Y2Si (P-62m) by r²SCAN → imaginary dielectric function ε2 (interband only) at 3 eV 11, imaginary dielectric function ε2 (interband only) at 5 eV 7.1